DFT results

BaSnGe3O9 (P-6c2) by DFT-r2SCAN -> G-modulus 42.1 GPa, modulus of elasticity 111 GPa, negative ratio of transverse to axial strain 0.32, mass per unit volume 4.79 g/cm3, modulus of hydrostatic compression 102 GPa, A^U 0.05
Sc2Pt3AuSi4 (P-4m2) by DFT-r2SCAN -> G-modulus 32.4 GPa, modulus of elasticity 91.2 GPa, negative ratio of transverse to axial strain 0.41, mass per unit volume 9.83 g/cm3, modulus of hydrostatic compression 161 GPa, A^U 0.69
AuRhO2 (P6_3/mmc) by DFT-r2SCAN -> G-modulus 51.0 GPa, modulus of elasticity 140 GPa, negative ratio of transverse to axial strain 0.38, mass per unit volume 10.8 g/cm3, modulus of hydrostatic compression 182 GPa, A^U 1.2
Sc2Cr2Ge2C (I4/mmm) by DFT-r2SCAN -> G-modulus 72.6 GPa, modulus of elasticity 176 GPa, negative ratio of transverse to axial strain 0.21, mass per unit volume 5.32 g/cm3, modulus of hydrostatic compression 101 GPa, A^U 0.31
Nd3B2N4 (Immm) by DFT-r2SCAN -> G-modulus 95.6 GPa, modulus of elasticity 239 GPa, negative ratio of transverse to axial strain 0.25, mass per unit volume 7.01 g/cm3, modulus of hydrostatic compression 156 GPa, A^U 0.34; vs lab value: density 7.15 g/cm³ (orthorhombic, single crystal, calculated from X-ray cell)
Mg3ZnGa3 (C2/m) by DFT-r2SCAN -> G-modulus 22.9 GPa, modulus of elasticity 60.9 GPa, negative ratio of transverse to axial strain 0.33, mass per unit volume 4.36 g/cm3, modulus of hydrostatic compression 58.3 GPa, A^U 2.3
Pr5B2C5 (P4/ncc) by DFT-r2SCAN -> G-modulus 58.2 GPa, modulus of elasticity 145 GPa, negative ratio of transverse to axial strain 0.25, mass per unit volume 6.24 g/cm3, modulus of hydrostatic compression 96.6 GPa, A^U 0.19
La2SiP (Cmcm) by r2SCAN+rVV10 -> G-modulus 40.9 GPa, modulus of elasticity 103 GPa, negative ratio of transverse to axial strain 0.26, mass per unit volume 5.16 g/cm3, modulus of hydrostatic compression 71.9 GPa, A^U 0.86